Computed values

crystal  system  theory  newly formed Sn–O bond distance in the final state [angstrom]  newly formed H–O bond distance in the final state [angstrom]
α-cristobalite SiO$_2$(101) surface with 4.9 single silanol groups/nm²  reaction O-Sn(NMe2)3* + H2O2 → O-Sn(NMe2)2(OOH)* + HNMe2 (co-reactant's ligand exchange; following O-H* + Sn(NMe2)4 → O-Sn(NMe2)3* + HNMe2; the grafted Sn is bonded to one O of the surface), 1.63 nm² cell  r2SCAN+rVV10  2.03  0.97